Crystal	Symmetry	Case	Theory	Remark	Result
tetragonal YInV2O8	I-4	neutral vacancy on the O sublattice (v_O) (3-fold site), supercell size: 24 atoms	PBEsol	doubtful: the moment doesn't fit the electron count, so bands are partly filled on this k-mesh	M_tot per cell 0.712 Bohr magnetons; largest local spin magnetic moment μ_spin 0.711 Bohr magnetons
2H-LiNbS2(10-10) surface	P6_3/mmc	thickness t = 14.4 Å	PBE	-	ionisation energy 4.53 eV
Fe3CoPdNi	Amm2	(010) surface, 7.4 Å film	EAM (force field)	-	surface energy σ 1.72 J/m2
MgCdZn2O4	P3m1	neutral O vacancy (next to 1 Mg and 3 Zn), 32-atom cell, from the pure elements	PBE	doubtful: it includes the strain energy of another functional's geometry	E_f 4.13 eV